Simulation summary

Formula  Symmetry  System  Functional  Calculated bandgap energy [eV]  experiment
wurtzite MgTe  -  pressurized to 6 GPa  GW (G0W0 from LDA)  4.10  MgTe (β, wurtzite, P63mc) at ambient pressure: band gap 3.49 eV (direct)
HfTi3Si4  Pm  -4.5% uniaxial strain along [100]  WC  0.00  -